{"compound": "RhBO3", "space_group": "#167", "system": "absolute temperature 600 K", "method": "r²SCAN", "lattice thermal conductivity κL of an individual 100 nm crystallite along the a axis [W/m-K]": 16, "intragranular κ_lat along the b axis (grain size 100 nm) [W/m-K]": 16, "c-axis κph within one 100 nm crystallite [W/m-K]": 15}
{"compound": "Sr2Bi2O2Te3", "space_group": "#12", "system": "positive charge carriers (holes)", "method": "r2SCAN + SOC", "remark": "The undoped crystal's own electrons and holes change the coefficient by 10 μV/K or more up to 10¹⁹ per cm³ at 900 K, and the second set's often at heavier doping and lower temperature too. Those values hang on the gap, and on giving electrons and holes the same relaxation time. r2SCAN usually makes a gap too narrow. HSE06 gives these bands a gap of 0.84 eV", "thermoelectric power (TEP) at 300 K with doping of 1e+18 per cubic centimetre [μV K⁻¹]": 419, "thermoelectric power (TEP) at 300 K with doping of 1e+19 per cubic centimetre [μV K⁻¹]": 240, "thermoelectric power (TEP) at 300 K with doping of 1e+20 per cubic centimetre [μV K⁻¹]": 106, "thermoelectric power (TEP) at 300 K with doping of 1e+21 per cubic centimetre [μV K⁻¹]": 35}
{"compound": "Sr5TeSe4", "space_group": "#87", "method": "r2SCAN+rVV10 and r2SCAN", "band center of the strongest IR absorption [cm^-1]": 150, "intensity of the strongest IR band [km/mol]": 547, "infrared intensity sum [km/mol]": 1878, "frequency of the highest polar LO mode [cm^-1]": 200}
{"compound": "ZnCr2Te4", "space_group": "#227", "method": "r2SCAN+rVV10", "phonon free energy Fph(50 K) [meV/atom]": 26, "phonon free energy Fph(100 K) [meV/atom]": 22, "phonon free energy Fph(200 K) [meV/atom]": 0.0, "phonon free energy Fph(298 K) [meV/atom]": -34, "phonon free energy Fph(600 K) [meV/atom]": -179, "phonon free energy Fph(1000 K) [meV/atom]": -431}
{"compound": "double perovskite Sr2ZnUO6", "method": "r²SCAN", "band center of the strongest IR absorption [cm^-1]": 537, "intensity of the strongest IR band [km/mol]": 1332, "infrared intensity sum [km/mol]": 7663, "frequency of the highest polar LO mode [cm^-1]": 674}
{"compound": "Ge3AsP2", "space_group": "#12", "method": "r2SCAN + SOC", "remark": "The undoped crystal's own electrons and holes change the coefficient by 10 μV/K or more up to 10¹⁹ per cm³ at 900 K, and the second set's often at heavier doping and lower temperature too. Those values hang on the gap, and on giving electrons and holes the same relaxation time. r2SCAN usually makes a gap too narrow. HSE06 gives these bands a gap of 1.07 eV", "Seebeck coefficient along the most conductive principal axis at 600 K without doping [μV K⁻¹]": 421, "Seebeck coefficient along the most conductive principal axis at 900 K without doping [μV K⁻¹]": 264, "Seebeck coefficient S of the undoped material at 600 K along the axis of second-highest conductivity [μV K⁻¹]": -249, "Seebeck coefficient S of the undoped material at 900 K along the axis of second-highest conductivity [μV K⁻¹]": -187, "Seebeck coeff. (intrinsic, 3rd most conductive direction, 600 K) [μV K⁻¹]": -696, "Seebeck coeff. (intrinsic, 3rd most conductive direction, 900 K) [μV K⁻¹]": -572}
{"compound": "Sb2Te3", "space_group": "#12", "method": "r2SCAN + SOC", "remark": "The undoped crystal's own electrons and holes change the coefficient by 10 μV/K or more up to 10¹⁹ per cm³ at 600 K and up to 10²⁰ at 900 K, and the second set's often at heavier doping and lower temperature too. Those values, of which some even have their sign reversed, hang on the gap, and on giving electrons and holes the same relaxation time. r2SCAN usually makes a gap too narrow. HSE06 gives these bands a gap of 0.38 eV", "intrinsic carrier conc. (T = 300 K) [per cm³]": 5.3e+16, "intrinsic carrier conc. (T = 600 K) [per cm³]": 2.7e+18, "intrinsic carrier conc. (T = 900 K) [per cm³]": 1.6e+19}
{"compound": "ordered SnTe0.5Se1.5", "space_group": "#6", "method": "r2SCAN+rVV10", "phonon free energy Fph(50 K) [meV/atom]": 22, "phonon free energy Fph(100 K) [meV/atom]": 16, "phonon free energy Fph(200 K) [meV/atom]": -10, "phonon free energy Fph(298 K) [meV/atom]": -47, "phonon free energy Fph(600 K) [meV/atom]": -205, "phonon free energy Fph(1000 K) [meV/atom]": -474}
{"compound": "Ti3Ni4Bi4", "space_group": "#121", "method": "r²SCAN", "largest longitudinal piezoelectric stress constant [C/m²]": 0.65, "highest longitudinal piezoelectric charge constant d [pC/N]": 5.9, "max. piezo charge constant d (shear mode) [pC/N]": 10.3, "magnitude of the piezoelectric charge constant under hydrostatic pressure [pC/N]": 0.0, "largest longitudinal piezoelectric voltage constant [mV m/N]": 22.4, "largest squared electromechanical coupling coefficient for thickness vibration [%]": 0.9}
{"compound": "Nb2O5", "space_group": "#19", "method": "r²SCAN", "electron Fröhlich parameter αe": 6.11, "average LO phonon energy [meV]": 81}
{"compound": "LaBiO4", "space_group": "#14", "system": "absolute temperature 600 K", "method": "r²SCAN", "lattice thermal conductivity κL [W/m-K]": 2.1, "phonon thermal conductivity of the isotopically pure crystal [W/m-K]": 2.1, "lattice thermal conductivity at a crystallite size of 100 nm [W/m-K]": 1.8, "thermal diffusivity due to phonons [mm²/s]": 0.81, "volumetric heat capacity at constant volume [MJ/(m³ K)]": 2.63, "specific-heat-weighted anharmonic phonon linewidth in percent of frequency": 5.0}
{"compound": "BaSiTe3", "space_group": "#2", "system": "positive charge carriers (holes)", "method": "r2SCAN + SOC", "remark": "The undoped crystal's own electrons and holes change the coefficient by 10 μV/K or more up to 10¹⁸ per cm³ at 900 K, and the second set's often at heavier doping and lower temperature too. Those values hang on the gap, and on giving electrons and holes the same relaxation time. r2SCAN usually makes a gap too narrow. HSE06 gives these bands a gap of 1.43 eV", "thermoelectric power (TEP) at 600 K with doping of 1e+18 per cubic centimetre [μV K⁻¹]": 630, "thermoelectric power (TEP) at 600 K with doping of 1e+19 per cubic centimetre [μV K⁻¹]": 433, "thermoelectric power (TEP) at 600 K with doping of 1e+20 per cubic centimetre [μV K⁻¹]": 244, "thermoelectric power (TEP) at 600 K with doping of 1e+21 per cubic centimetre [μV K⁻¹]": 82}